Calculated properties

crystal	symmetry	case	theory	remark	result
elementary step Si3H8* → SiH3SiH2SiH2* + H* on δ-phase Ni2Si(100) in the b < a < c axis setting (Ni termination) with Si pre-adsorbed at 13.4 per nm²	-	surface cell area 1.05 nm²	harmonic transition-state theory on RPBE//rev-vdW-DF2	the surface itself rearranges	log₁₀(k_−1/s⁻¹), reverse step, per site with θ = 1 for each reacting adsorbate, T = 300 °C -4.8; log10 of the reactive uptake coefficient per gas-surface collision at T = 300 °C -13.3
IrO2	P42/mnm, #136	beryllium on the oxygen site, element-rich limits at μi = μi(pure element) or where a vacancy formation energy reaches zero, other compounds neglected	RPBE on r2SCAN geometries	not checked against measurements	Be impurity formation energy in the Ir-rich limit, referenced to bulk Be 0.51 eV; Be impurity formation energy in the O-rich limit, referenced to bulk Be 1.43 eV
amorphous 1:3:6 indium-gallium-zinc oxide	-	O atom (bonded to 1 Ga and 3 Zn; 3.34 Å from the defect) at an O vacancy (charge +2; the missing O was bonded to 2 Ga and 2 Zn; nearest metals Zn at 2.1 Å, Ga at 2.5 Å, Zn at 2.5 Å, Ga at 3.3 Å and Ga at 3.3 Å)	r2SCAN meta-GGA	such values missed their lab check; a learned potential made the glass; includes a lasting rearrangement of the glass	C_Q(¹⁷O) -2.11 MHz; asymmetry parameter of the nuclear quadrupole interaction 0.75
fluorinated m-HfO2(-111) at a coverage of 18.3 F atoms nm⁻²	-	C atom (bonded to 3 H and S) of intact adsorbed MeSH, surface coverage 0.76 nm⁻²	PBEsol ΔSCF on r2SCAN+rVV10 geometries	not checked against measurements; the surface is metastable, as it has a lower form; a bond of the surface opens	core-level C 1s binding-energy shift (relative to C bonded to 3 H and S in gaseous MeSH) -0.14 eV
Si/Ti-terminated Ti5Si3(0001) with adsorbed CH2CHCC	-	-	r2SCAN+rVV10//rev-vdW-DF2	the same calculation in rev-vdW-DF2 missed its lab check; run without spin, with rev-vdW-DF2's change with spin added; the program warned about an electronic state	formation energy w.r.t. CH4(g) + H2(g) 3.66 eV
Zn/W(100) (single adatom)	-	-	transition-state theory on RPBE with r2SCAN+rVV10's prefactor	the same calculation in r2SCAN+rVV10 missed its lab check on barriers	site-to-site jump frequency per path along the easiest direction at 25 °C 930 s⁻¹; site-to-site jump frequency per path along the easiest direction at 100 °C 83000 s⁻¹; site-to-site jump frequency per path along the easiest direction at 250 °C 1.4e+07 s⁻¹; site-to-site jump frequency per path along the easiest direction at 400 °C 2.4e+08 s⁻¹
zinc-blende InP	F-43m	O on P's site next to Si on In's site, charge +2, Cs symmetry, local vibrational mode: the 3rd highest of 7 found about its light atoms	PBEsol at r2SCAN's lattice	the defect has a further local mode, which wasn't calculated	harmonic mode frequency ω (64-site supercell, Brillouin zone sampled at one point) 386 cm-1
monoclinic O2Zr	-	rhodium on the zirconium site, charge 0, spin 1/2, about C1 symmetry, nucleus: O with 1 Rh at 2.08 Å and 3 Zr at 2.18 to 2.30 Å, 2.08 Å from the atom with the most spin	HSE06 hybrid DFT	-	integrated p spin density inside the atomic PAW sphere 0.025 electrons
a single Au adatom on monolayer h-BN under 1.5% of biaxial tension	-	-	HSE06//r2SCAN+rVV10	the same calculation in r2SCAN+rVV10 missed its lab check on barriers	minimum activation energy for surface diffusion by hopping 0.028 eV
4H-CSi	P63mc, #186	sulfur on the carbon site, 4H host, defect with charge +2 and trigonal C3v symmetry	r2SCAN meta-GGA	-	⟨d(S–Si)⟩ over 4 Si neighbors of the defect S 2.180 Å; net μ_spin 0 Bohr magnetons
amorphous Ga-Zn oxide (Ga:Zn = 1:2)	-	Zn atom (neighbours O at 1.84, 1.87 and 1.92 Å; nearest metal Zn at 2.98 Å; 2.12 Å from the defect) at an O vacancy (charge +2; the missing O was bonded to 4 Zn; nearest metals Zn at 1.9 Å, Zn at 2.1 Å, Zn at 2.4 Å, Zn at 3.0 Å and Zn at 3.3 Å)	HSE06 ΔSCF on r2SCAN geometries	not checked against measurements; a learned potential made the glass; without the cell's charged background, about 0.2 eV higher per unit of positive charge	Zn 2p BE shift vs. mean Zn BE of the defect-free film 0.90 eV
bare AlN(10-10) surface	-	band of the antisymmetric Al-N stretch of N bonded to three Al and Si (mixed with the skeletal bend at Al bonded to four N; the higher in wavenumber of 2 such; 2 modes per cell) at the reacting site after the step SiMe3(NMe2) → SiMe3* + NMe2*, cell area 0.9 nm²	rev-vdW-DF2	the product may have lower forms	average length of the stretching bonds 1.935 Å